DFT results

hydroxylated α-cristobalite SiO2(101) with 4.9 single silanols per nm², reaction O-VOCl2* + NH3 → O-VOCl(NH2)* + HCl (co-reactant's ligand exchange; following O-H* + VOCl3 → O-VOCl2* + HCl; the grafted V is bonded to one O of the surface), 1.63 nm² simulation cell by transition-state theory on r2SCAN+rVV10 (remark: this method missed its lab check on barriers; the products lie above the transition state) => log10 of the rate coefficient in s⁻¹ for crossing the barrier out of the adsorbed state at 300 °C 4.9, log10 of the rate coefficient in s⁻¹ for crossing the barrier out of the adsorbed state at 400 °C 6.1